First-principles data

According to r2SCAN on HSE06 geometries, an Y atom occupying a Zr lattice site neighboring a Ge atom occupying a Zr lattice site in m-zirconium dioxide (q = 0, S = 1/2, approximately C1 symmetry) (remark: a lower, rearranged state exists) has a total spin population on the Ge atoms of -0.01 electrons, a total spin population on the O atoms of 1.03 electrons, a total spin population on the Y atoms of 0.01 electrons and a total spin population on the Zr atoms of -0.03 electrons.